Within DFT (r2SCAN), HfRhPtSi (I-4m2) (remark: doubtful) is found to have a basal-plane Drude plasma energy ħω_p of 3.791 eV, a c-axis unscreened plasma energy of 4.782 eV and a product of resistivity and electron mean free path in the ab plane of 13.68 10⁻¹⁶ Ω m².
Within DFT (r2SCAN), BiTe₂ (C2/m, #12) is found to have a D_calc of 6.990 g cm⁻³, an average nearest-neighbour interatomic distance of 2.856 angstrom, an a-axis lattice constant of 16.21 angstrom, a b-axis lattice constant of 4.503 angstrom, a c lattice constant of 6.279 angstrom and a β angle of the conventional unit cell of 105.8 deg.
PbSnTeSe (P21/m) was studied in PET-OMAD-S (machine-learned potential), where its formation enthalpy equals -0.40 eV atom⁻¹.
Within WC, In4Al2PSb5 (P3m1) (on the lattice of In4Al2PAs5) is found to have a calculated band gap of 0.00 eV.
Within DFT (r2SCAN), PbTa₂ (I4/mmm, #139) (-3.6% biaxial strain in the (110) plane) (remark: without LO-TO splitting) is found to have a top zone-centre optical mode of 188 1/cm.
Within PBEsol+SOC, AuMnSc₂C (P4/mmm, #123) (at 4 GPa) (remark: not the ground state) is found to have an average DOS within approximately ±0.2 eV of the Fermi level of 0.714 states/eV per atom, a largest atomic spin magnetic moment of 2.442 Bohr magnetons and a highest atom-resolved orbital moment m_L in absolute value of 0.037 Bohr magnetons.
Within DFT (PBEsol), RuIn3 (P42/mnm) (+1% biaxial strain in the (110) plane) is found to have a lowest zone-centre optic mode frequency (negative when imaginary) of 46.28 1/cm.
CrSc₅ (Cmmm, #65) was studied in DFT-LDA (remark: not the ground state), where its average DOS within approximately ±0.2 eV of the Fermi level equals 1.626 states/eV per atom, its electron spin polarization in an energy window around E_F equals -16.50 % and its largest atomic spin magnetic moment equals 3.211 Bohr magnetons.